cubic MgRh2In (space group Fm-3m) / r2SCAN+SOC / DOS within ~0.2 eV of EF: 0.319 states/eV per atom / Fermi velocity averaged over the Fermi surface: 7.244 10⁵ m/s
FeP2 (space group I4/mcm) / DFT (LDA) / DOS within ~0.2 eV of EF: 0.467 states/eV per atom